Computed values

## 2H-WSe2 (P63/mmc) with Ta on 3.12% of the W sites (5.0×10²⁰ cm⁻³), bulk layered crystal, periodic array of neutral dopants, at the undoped r2SCAN+rVV10 lattice, no spin-orbit coupling
LAK on r2SCAN+rVV10 geometries results
remark: the same calculation in HSE06 missed its lab check
calculated change in the band gap (undoped host with as many holes in jellium): 0.001 eV

## Si–O bond cleavage in Si(OSiH3)F2-OSiH3 (a cluster model of SiO2) by HF in aqueous solution, no further explicit waters, etchant at 1 mol/L, an alternative to the lowest path found, associative path
PBE0-D3(BJ)/SMD//B3LYP-D4 results
remark: this method missed its lab check
Gibbs energy barrier at 25 °C (largest rise from the reactants or any minimum reached first): 109.6 kJ/mol

## aqueous conversion of [Al(OH)2(H2O)3]⁺ (trigonal bipyramidal, singlet) to [Al(OH)2(H2O)4]⁺ (octahedral, singlet), liquid water as the balancing species
ωB97M-V/SMD//B3LYP-D4 with 12 explicit outer waters and a learned potential's vibrations results
remark: not checked against measurements; unsure by about 10 kJ/mol
standard Gibbs energy change at 25 °C: 0.0 kJ/mol

## (103)[010] STGB in C11b MoSi2
PBEsol results
remark: not checked against measurements
work of separation: 4.33 J/m²

## a-InGaZnO4 (low density, 5.53 g/cc), In atom (neighbours O at 2.01, 2.02, 2.10 and 2.24 Å; nearest metal Zn at 3.09 Å; 2.17 Å from the defect) at an O vacancy (charge +2; the missing O was bonded to 2 In and 1 Ga; nearest metals In at 2.2 Å, Ga at 2.3 Å, In at 2.4 Å, In at 3.3 Å and Ga at 3.6 Å)
r2SCAN results
remark: not checked against measurements; a learned potential made the glass; without the cell's charged background, about 0.2 eV higher per unit of positive charge; with the core hole its sign may differ
initial-state In 1s binding-energy shift (relative to its element's mean in the defect-free film): 0.90 eV
initial-state In 1s binding-energy shift (relative to the same atom without the defect): 0.76 eV

## H-transfer step from adsorbed CH2CNHC to the Co(0001) surface, CH2CNHC* → CH2CNC* + H*
optB88-vdW//rev-vdW-DF2 results
remark: not checked against measurements
reaction energy (each species adsorbed separately): 0.04 eV

## bare (0001)-oriented α-Al2O3 substrate, reaction HfCl4 → HfCl3* + Cl* (dissociative adsorption), lateral cell area of 1.37 nm²
HSE06-D3(BJ)//r2SCAN+rVV10 results
remark: not checked against measurements
adsorption energy before reaction (negative if bound): -4.62 eV
reaction energy (from the separated reactants to the product): -4.35 eV
reaction energy (from the separated reactants to the product, at the best site found): -4.83 eV

## Si0.5Ge0.5(100)(2×1) with two H per dimer (one on each atom), etch step (*Ge)(*GeH)(*Si)Si(OH) + H2O(g) → (*GeH)(*Si)Si(OH)2 + *GeH (H2O breaking the Si-Ge back bond), Si site with initial bond lengths Si–O 1.66 Å, Si–Si 2.36 Å, Si–Ge 2.40 and 2.47 Å, cleavage of the 2.40 Å bond, 1.22 nm² surface cell
r2SCAN+rVV10 results
remark: its k-points omit Γ, so the gap may be too wide; one random arrangement of the alloy
highest occupied level of the slab (before the step, relative to vacuum): -4.92 eV
lowest unoccupied level of the slab (before the step, relative to vacuum): -3.29 eV

## pyrochlore Bi2Ir2O7, crystal structure from r2SCAN
HSE06 results
ballistic conductance per area (across the (001) plane): 0.327 ×10¹⁵ S/m²
ballistic conductance per area (across the (110) plane): 0.328 ×10¹⁵ S/m²
ballistic conductance per area (across the (111) plane): 0.313 ×10¹⁵ S/m²

## As on Ga's site with added H near the interface of Al2O3 on As-terminated In0.5Ga0.5As(001), 8.3 Å into the In0.5Ga0.5As from interface 1, the upper As-terminated (001) face of In0.5Ga0.5As against Al2O3
HISS results
remark: one site in one model; shallow levels aren't counted; the passivant doesn't stay bonded at the defect
stable charge across the gap of In0.5Ga0.5As: 1 e

## the reaction Ru(acac)2(CO)2(g) → Ru(s) + Hacac(g) + 3 CH2CO(g) + CO(g), Hacac: acetylacetone (enol), acac: acetylacetonate
rev-vdW-DF2 results
remark: this method missed its lab check, putting depositions too far uphill
electronic reaction energy: 5.22 eV
reaction free energy with each gas at 1 bar (200 °C): 1.59 eV
reaction free energy with each gas at 1 bar (300 °C): 0.92 eV
reaction free energy with each gas at 1 bar (400 °C): 0.26 eV

## removal of one neutral fluorine atom from gaseous SbF5⁻ to leave SbF4⁻
ωB97M-V//ωB97X-D3(BJ) results
remark: not checked against measurements; unsure, as CCSD(T) disagrees
dissociation energy at 0 K: 2.71 eV

## N2H4 adsorbed on Rh(111) precovered with 1.3 acac per nm², 1.57 nm² cell, acac: acetylacetonate
optB88-vdW//rev-vdW-DF2 results
remark: the same calculation in rev-vdW-DF2 missed its lab check on clean surfaces
adsorption energy (negative if bound): -1.78 eV

## (0001) surface of β-Si3N4 covered by 6.0 NH2 and 6.0 NH per nm², reaction N-H* + N-SiH3* → (N)2SiH2* + H2 (later ligand exchange; following N-H* + SiH3(NiPr2) → N-SiH3* + HNiPr2; the grafted Si is bonded to one NH of the surface), lateral cell area of 1.50 nm²
r2SCAN+rVV10 results
lower bound on the transition state's imaginary frequency: 369 cm-1

## MoCl3_ads on molybdenum (111)
detailed balance with unit sticking on RPBE//rev-vdW-DF2 results
remark: the same calculation in rev-vdW-DF2 missed its lab check on binding energies; some starts fell apart, so it may be short-lived
log10 of the desorption rate constant in s⁻¹ (200 °C): -40.9
log10 of the desorption rate constant in s⁻¹ (300 °C): -30.6
log10 of the desorption rate constant in s⁻¹ (400 °C): -23.4

## Mo substituting for Si at the coincidence interface of tetragonal MoSi2(110) with TiN(001), substituting on the most open Si site, one antisite atom per 1.06 nm², matched at 6:12 surface cells, rotated by 1.7°, TiN strained by 2.7% and -3.8%
r2SCAN results
remark: not checked against measurements; an idealized interface, with no sites tried inside the TiN
segregation energy from a substitutional site in bulk MoSi2 (negative if bound): -3.27 eV

## clean (111) surface of copper, MoCl5 adsorbed on a full inhibitor layer of butylphosphonic acid (bound by BuPO3H2 → PC4H10O3* + ½ H2; 5.4 per nm²), 1.48 nm² supercell, gas pressure 10 Pa
transition-state theory on optB88-vdW//r2SCAN+rVV10 results
remark: not checked against measurements; the adsorbed precursor is ionized, so this holds only at about one per cell; with estimated vibrations
log10 of the equilibrium fractional coverage by the intact molecule, ignoring reactions (400 °C): -6.6

## decomposition of chemisorbed or physisorbed CH3CH(CH3)NCCH3 to surface-bound CH3CH(CH3)NCCH2 and H on Ni/Si-terminated NiSi(111)
harmonic transition-state theory on RPBE//rev-vdW-DF2 results
log10 of the forward rate constant in s⁻¹ (200 °C): 0.3
log10 of the forward rate constant in s⁻¹ (300 °C): 2.4
log10 of the forward rate constant in s⁻¹ (400 °C): 4.0
log10 of the backward rate constant in s⁻¹ (300 °C, per site at unit coverages): 3.9

## Si2=N• dangling bond near the Si3N4/Si(001) interface, 3.1 Å from interface 1 on the amorphous Si3N4 side
HISS results
remark: one site in one model; the glass itself may hold the carrier; the same calculation in HSE06 missed its lab check
transition level above valence band of Si (0/-1): 0.13 eV

## wurtzite-type AlN containing Si at 6.25% of cation sites and charge-balancing cation vacancies at 2.08% of cation sites, unstressed single-domain crystal, disorder represented by a single Al44Si3N48 quasirandom cell
r2SCAN+rVV10 results
remark: this method missed its lab check
piezoelectric constant d33: 5.2 pm/V
piezoelectric constant d31: -2.1 pm/V
piezoelectric constant d15: -2.7 pm/V
piezoelectric constant d33,f of a clamped film (along c): 4.04 pm/V

## amorphous SiO2 with 4.1 OH per nm², reaction O-H* + Hf(NMe2)4 → O-Hf(NMe2)3* + HNMe2 (Hf(NMe2)4 = tetrakis(dimethylamido)hafnium) at a full inhibitor layer of trimethoxy(phenyl)silane (bound by SiPh(OMe)3 + H* → SiC8H11O2* + CH4O; 2.1 per nm²), 1.45 nm² cell, gas at 10 Pa
transition-state theory on HSE06-D3(BJ)//r2SCAN+rVV10 results
remark: not checked against measurements; one patch of a glass that a learned potential made; the slab has a lower form; the top may be a constrained point on the way into the layer; with estimated vibrations
log10 of the net rate per site in s⁻¹, ignoring competing reactions (150 °C): -7.3
log10 of the net rate per site in s⁻¹, ignoring competing reactions (250 °C): -7.2
log10 of the net rate per site in s⁻¹, ignoring competing reactions (350 °C): -7.2

## Hf1 O4 Si1 [No. 141], Ti substituting for Si (TiSi)
r2SCAN with HSE06 band edges results
remark: less sure for a partly filled d or f shell; the host's gap may be too narrow; this method missed its lab check
transition level above valence band (0/-1): 5.73 eV
transition level below conduction band (0/-1): 1.52 eV

## the 180° domain wall on (10-10) in wurtzite Al0.833Mg0.083Ti0.083N, the zigzag inversion boundary IDB*, one random arrangement of 216 sites
r2SCAN+rVV10 results
remark: not checked against measurements; the path didn't fully converge
mean barrier for the wall to move one step, held flat: 385 mJ/m²

## CsCl-type RhZn, Fuchs–Sondheimer p = 0, no grain-boundary scattering, averaged over orientations
PBEsol + a Boltzmann size-effect model results
remark: not checked against measurements; its bulk resistivity comes from a calculation that missed its lab check
thin-film resistivity at 295 K (5 nm thick): 11.7 μΩ cm
thin-film resistivity at 295 K (10 nm thick): 8.54 μΩ cm
thin-film resistivity at 295 K (20 nm thick): 6.79 μΩ cm
thin-film resistivity at 295 K (50 nm thick): 5.69 μΩ cm

## 2L MoSe2 (3R, AbA/BcB), biaxial strain of +4%, stacking sequence read from the bottom up, capital letters denote anions
LDA results
remark: not checked against measurements
interlayer spacing between the facing atomic planes: 2.942 Å
electrostatic potential step (vacuum above minus below): -88.4 mV
interlayer shear mode of rigid layers: 21.4 cm-1
interlayer breathing mode of rigid layers: 32.8 cm-1
splitting of the top two valence bands at K: 99 meV
mean electrostatic potential at the upper layer's atoms minus the lower's: -85.7 mV

## bare W(110), C atom (bonded to H and 2 N, and to W of the surface) of intact adsorbed imidazole, coverage 0.88 per nm²
r2SCAN ΔSCF on r2SCAN+rVV10 geometries results
remark: not checked against measurements
core-level C 1s binding-energy shift (relative to C bonded to H and 2 N in gaseous imidazole, after adding the adsorbate-free surface's work function): -1.80 eV
initial-state part of the C 1s shift (relative to C bonded to H and 2 N in gaseous imidazole, after adding the adsorbate-free surface's work function): 1.25 eV
final-state (screening) part of the C 1s shift (relative to C bonded to H and 2 N in gaseous imidazole, after adding the adsorbate-free surface's work function): -3.05 eV

## gas-phase reaction Li(NEtMe) → LiH + MeN=CHMe
PBE0-D3(BJ) results
remark: not checked against measurements
reaction enthalpy at 298 K: 144.4 kJ/mol
reaction entropy at 298 K and 1 bar: 137 J/(mol K)

## Ru(C2H5)Cl3 adsorbed on the Al-terminated RuAl(100) surface
rev-vdW-DF2 results
remark: this method missed its lab check
formation energy (against Ru(s), CH4(g), HCl(g) and H2(g)): -2.86 eV

## gas-phase dissociative electron attachment e⁻ + Mg(iPr)Cl → MgCl + iPr⁻
PBE0-D3(BJ)//ωB97X-D3(BJ) results
remark: not checked against measurements
thermochemical threshold energy at 0 K: 2.39 eV

## Al1 N1, Zr substituting for Al (ZrAl), spin-polarized, total moment 1 μB at charge state 0 and 2 μB at charge state -1
HSE06 results
mass-weighted displacement ΔQ between the charge states (0/-1): 1.63 amu^½ Å
largest displacement of an atom between the charge states (0/-1): 0.14 Å

## breaking of the Zr-O bond in a cluster model of ZrO2, Zr(OH)3-OZr(OH)3, on reaction with Cl⁻ in the aqueous phase, 1 M etchant, 3 more waters treated explicitly, bond from the metal to the incoming group forms first
ωB97M-V/C-PCM//B3LYP-D4 results
remark: this method missed its lab check; includes the metal's uptake of water; the metal may hold too few waters; forms with a further bridge, which can be much lower, were left out
Gibbs energy of the reactant complex relative to the separated reactants (25 °C): -107.9 kJ/mol
Gibbs energy of the first transition state relative to the separated reactants (Zr-Cl forms, 25 °C): -83.8 kJ/mol
Gibbs energy of the intermediate relative to the separated reactants (with the bond whole and a new group other than water on the metal, 25 °C): -123.8 kJ/mol
Gibbs energy of the second transition state relative to the separated reactants (Zr-O breaks, 25 °C): -62.7 kJ/mol
Gibbs energy of the product complex relative to the separated reactants (25 °C): -66.5 kJ/mol

## h-BN, Sr substituting for B (SrB), atoms exchanged with reservoirs of the pure elements
rev-vdW-DF2 with HSE06 band edges results
remark: not converged with the cell's size; not checked against measurements
formation energy with Fermi level in mid gap: 5.69 eV
most stable charge with Fermi level in mid gap: -1 e